[GGA-PBEsol] BiIn2SbTe6, two-dimensional crystal (remark: doubtful: the gap is so narrow that the bands may be crossed or inverted): calculated minimum vertical band gap = 0.146 eV
[CHGNet 0.3.0 (machine-learned potential)] GeSi7 [Amm2], uniaxial strain ∥ [001]: +0.5%: lowest zone-centre optic mode frequency (negative when imaginary) = 96.01 cm-1
[LDA] HgCdSeTe [P4/mmm]: heat of formation = -0.22 eV/atom
[GGA-PBE] MgCdHg2S4 [Pmm2]: average electron effective mass = 0.10 mₑ
[GGA-PBE] Pb2SnSe2Te [P3m1], at p = 1.5 GPa: cell volume per atom = 29.9 Å³ per atom
[GGA-PBEsol] Hf4WSi5 [R-3m], at p = 9 GPa: volumetric change = -5.581 %
[HSE06@PBE] PbZrO3 [P4mm]: calculated E_gap = 3.21 eV
[PET-MAD-S 1.6 (machine-learned potential)] Ca2AgSn [Amm2] (remark: doubtful: it relaxed to a cell whose proportions differ from the given one's by over 8%): cell volume per atom = 28.5 Å³ per atom
[PET-OMat-S (machine-learned potential)] PtCu3Sn4 [P2/m], -2% biaxial strain in the (010) plane: total energy per atom referenced to zero strain = 5.911 meV per atom, average in-plane stress (tensile positive) = -2.489 GPa
[GGA-PBE] Cu2TaNbO6 [R3]: m_h* (harmonic average over directions) = 2.173 mₑ
[GGA-PBE] Ni3Cu3Sn2 [R-3m]: lattice constant a = 4.248 Å, lattice constant c = 21.08 Å, ρ = 9.133 g cm⁻³, mean nearest-neighbour (NN) spacing = 2.588 Å, minimum first-shell coordination distance d_min of Sn = 2.581 Å, maximum first-shell bond length around tin = 3.054 Å
[GGA-PBEsol] LaScO3 [P3m1]: heat of formation = -3.42 eV/atom
[GGA-PBEsol] SnSi2C3 [P3m1]: cell volume per atom = 12.5 Å³ per atom
[PBE+D3(BJ)] trigonal Te [P3121], at p = 4.5 GPa: lowest zone-centre optic mode frequency (negative when imaginary) = 81.55 cm-1
[GGA-PBEsol] Rb4HCl3 [P4/mmm], -1.5% biaxial strain in the (100) plane: cell volume per atom = 32.8 Å³ per atom
[GW (G₀W₀@PBE)] SnSi5 [I-4m2]: calculated E_gap = 0.76 eV
[GGA-PBEsol] Zn6S3SeTe2 [P3m1], -0.8% biaxial strain in the (0001) plane: lattice constant a = 3.954 Å, lattice constant c = 19.76 Å, ρ = 5.104 g cm⁻³, mean nearest-neighbour (NN) spacing = 2.385 Å, minimum first-shell coordination distance d_min of Se = 2.420 Å, maximum first-shell bond length around selenium = 2.435 Å
[r2SCAN+rVV10] HfZrSnO6 [P3m1], at p = 10 GPa: average electron effective mass = 0.75 mₑ
[PBE+D3(BJ)] Ga4N3P [P3m1]: DOS within ~0.2 eV of E_F = 0.054 states/eV per atom
[GGA-PBEsol] Sc2GaAlN4 [P3m1], (0001) biaxial strain, ε = -3%: lattice constant a = 3.218 Å, lattice constant c = 10.79 Å, ρ = 4.165 g cm⁻³, mean nearest-neighbour (NN) spacing = 1.958 Å, minimum first-shell coordination distance d_min of Ga = 1.962 Å, maximum first-shell bond length around gallium = 1.965 Å
[LDA] TiVGe4 [F222]: DOS within ~0.2 eV of E_F = 0.461 states/eV per atom
[GGA-PBEsol] ScBa2Cu3O7 [Pmmm] (remark: doubtful): DOS within ~0.4 eV of E_F = 0.300 states/eV per atom
[GGA-PBEsol] SnGeO4 [I-4m2]: calculated E_gap = 1.01 eV
[PBE+D3(BJ)] Bi2Te2Se [R3m], uniaxial strain ∥ [1-100]: -0.8%: lattice constant a = 4.285 Å, lattice constant c = 29.62 Å, ρ = 7.916 g cm⁻³, mean nearest-neighbour (NN) spacing = 3.017 Å, minimum first-shell coordination distance d_min of Bi = 2.900 Å, maximum first-shell bond length around bismuth = 3.263 Å; vs experiment: unstrained Bi2Te2Se (kawazulite, R-3m): density 8.08 g/cm³ (calculated from X-ray cell)
[r2SCAN+rVV10] ReMn5Pt2 [P4/mmm] (remark: doubtful: it includes the strain energy of another functional's geometry): heat of formation = -0.25 eV/atom
[r²SCAN] CdZnSn4O10 [Amm2], +1% biaxial strain in the (010) plane: maximum first-shell bond length around cadmium = 2.480 Å, strain perpendicular to the (010) plane = -0.982 %
[GGA-PBE] KNaTa2O6 [P4/mmm], +1.2% biaxial strain in the (110) plane: cell volume per atom = 13.0 Å³ per atom
[GGA-PBE] RhCo [R-3m], (0001) biaxial strain, ε = -3%: strain perpendicular to the (0001) plane = 1.574 %
[LDA] WMoS2Te2 [P-6m2], (10-10) biaxial strain, ε = -0.8%: total energy per atom referenced to zero strain = 1.111 meV per atom, average in-plane stress (tensile positive) = -0.976 GPa
[GGA-PBE] C, sheet, -1.2% biaxial strain in its plane: mean nearest-neighbour (NN) spacing = 1.407 Å, separation of the outermost nuclei along the surface normal = 0.000 Å, minimum first-shell coordination distance d_min of C = 1.407 Å, maximum first-shell bond length around carbon = 1.407 Å
[GGA-PBEsol] LiBiTe2 [R3m]: cell volume per atom = 36.3 Å³ per atom
[PW91] Mg2CdCaSe4 [Cm]: average electron effective mass = 0.19 mₑ